## Sr2Pt3ZnAl4 in P-4m2
r²SCAN results
permittivity at 633 nm (ε1): -11
permittivity at 633 nm (ε2): 15

## Zr3Pd in Cmcm
r²SCAN results
permittivity at 633 nm (ε1): -6.1
permittivity at 633 nm (ε2): 28

## AuPdTa₆ in Pm-3, cubic
r²SCAN results
permittivity at 633 nm (ε1): -2.3
permittivity at 633 nm (ε2): 31

## Sc6CuSn2 in P-62m
r²SCAN results
permittivity at 633 nm (ε1): 1.9
permittivity at 633 nm (ε2): 11